First-principles data

Calculations on As_P in WZ InP (1 in 18) with HSE (remark: doubtful: it includes the strain energy of another functional's geometry) yield a substitution energy of 0.0 eV. With r²SCAN+SOC, we obtain for Pt_Sn in Ca2SnO4 in Pbam, #55 (1 in 4) (remark: doubtful: it includes the strain energy of another functional's geometry) a substitution energy of 3.6 eV. With DFT-LDA, we obtain for Sn substituting for Si in Rh2Si in Pnma (1 in 8) (remark: doubtful: it includes the strain energy of another functional's geometry) a substitution energy of 1.9 eV. Calculations on Sb_N (next to 2 Ge and 1 Hf) in HfGeN2O in Cm, #8 (1 in 14) with rev-vdW-DF2 (remark: doubtful: it includes the strain energy of another functional's geometry) yield a substitution energy of 1.4 eV. Calculations on Ge_Ga in Co7Ga in Fm-3m, #225 (1 in 4) with r²SCAN+rVV10 yield a substitution energy of 0.3 eV. Calculations on Hf_La in monoclinic LaTaO4 (1 in 4) with r²SCAN (remark: doubtful) yield a substitution energy of 2.3 eV. Calculations on Cl_S in Ag2Bi2O2SSe in P4mm, #99 (1 in 4) with rVV10 yield a substitution energy of -0.2 eV. With BEEF-vdW, we obtain for In_Mo (3-fold site) in HfMoCN in P31m, #157 (1 in 9) (remark: doubtful: it includes the strain energy of another functional's geometry) a substitution energy of 1.9 eV.